Calculated properties

Crystal & Case & Method & Remark & Bader charge of the reacting O atom at the transition state [e] & Bader charge of the reacting H atom at the transition state [e] & Bader charge of the reacting Ru atom at the transition state [e] & Bader charge of the reacting C atom at the transition state [e] \\
\hline
methylated amorphous SiO$_2$ with 2.8 × 10¹⁴ Si-CH$_3$/cm² and 1.4 × 10¹⁴ OH/cm² (SiOCH model) & reaction O-H* + Ru(chd)(CO)3 → O-Ru(CO)3(chd·H)* (Ru(chd)(CO)3 = tricarbonyl(1,3-cyclohexadiene)ruthenium) at a full inhibitor layer of acetic acid (bound by AcOH + OH* → C2H3O2* + H2O; 0.7 per nm²), 1.45 nm² surface unit cell & r2SCAN+rVV10 & an unconfirmed saddle; one patch of a glass that a learned potential made; the slab may have a lower form & -1.56 & 0.24 & 0.93 & -0.20 \\